monoclinic SnMo6Te6 in C2/m; r2SCAN+rVV10; Drude plasma energy ħΩ_p 1.21 eV; RMS Fermi velocity 3.20 ×10⁵ m/s; bulk resistivity × electron mean free path 145 ×10⁻¹⁶ Ω m²; lowest free-carrier plasma energy 0.25 eV; highest plasma frequency ωp in any direction 2.03 eV; resistivity–mean free path product along the best axis 56.2 ×10⁻¹⁶ Ω m²
monoclinic Y5Ga4 in C2/m; r²SCAN; μ0M 0.073 T; spin polarisation at the Fermi level 45 %
Y5PdSb2 in Pnma; r2SCAN+rVV10; size of the Sb NMR quadrupolar coupling CQ 74.5 MHz; Sb NQR frequency ν_NQR (highest line) 20.2 MHz
orthorhombic Nd7VO4Se8 in Pbam; r²SCAN (remark: 4f levels left out); convex hull distance ΔE_hull 0.0 meV atom⁻¹; ρ_calc 6.36 g/cm³; total magnetic moment without the 4f contribution 2 μB per formula unit
monoclinic La2AlCrS6 in P2_1/c; r²SCAN; ⟨V_Bader⟩(La) 20.1 Å³; ⟨V_Bader⟩(Al) 4.8 Å³; ⟨V_Bader⟩(Cr) 9.9 Å³; ⟨V_Bader⟩(S) 25.2 Å³
Ra2PbSe3 in Immm; r2SCAN+rVV10; hole eff. mass (b direction) 0.60 m_e; hole effective mass along [001] 1.6 m_e; effective mass of holes in the a direction 1.9 m_e
tetragonal YRh2Al9 in I4_1/amd; r²SCAN; formation energy per atom -0.59 eV/atom
Nb2Au in Fmmm; r²SCAN; formation energy per atom -0.16 eV/atom